Calculated properties

intermediate in H₃O⁺-mediated acid hydrolysis of the In-As bond of In(OH)₂(H₂O)-AsH₂, an InAs cluster model, in aqueous solution, 1 further explicit water, etchant at 1 mol/L, hydrolysis; at this point: with the bond whole and no new group other than water on the metal
functional: ωB97M-V/SMD//B3LYP-D4
bond order (Wiberg) of the In–As linkage to the departing fragment: 0.62
charge of the central In in Knizia's intrinsic atomic orbital scheme: 1.49 e
IAO charge q(As) of the leaving atom: 0.34 e